{"formula": "Ba2OI2", "sg": "Ibam", "xc": "r2SCAN+rVV10", "net magnetization [μB per atom]": 0.00}
{"formula": "tetragonal MgPt2SnTa2", "sg": "P-4m2", "xc": "DFT (r2SCAN)", "density ρ [g/cm3]": 12.54, "crystal binding energy relative to isolated atoms [eV atom⁻¹]": 5.85, "Fermi-level density of states [per eV per atom]": 0.017}
{"formula": "monoclinic scandium oxyfluoride", "xc": "DFT (r2SCAN)", "theoretical Eg (direct) [eV]": 5.17}
{"formula": "SnSe, doped with 10^19.9 cm⁻³ Na, grown at 295 °C with anion share 1", "xc": "r2SCAN", "log10 p (cm^-3)": 19.90, "acceptor ionization energy [eV]": 0.00104, "log₁₀ of the charge carried by compensating defects in e per cm³": 13.2, "log₁₀ solid solubility (cm⁻³)": 19.91, "μ − μ_sat [eV]": -0.00419}